compound & symmetry & method & mean atomic volume [Å^3/atom] \\
\hline
Al2GaAs3 & Imm2 & PET-OMAD-S (machine-learned potential) & 22.9 \\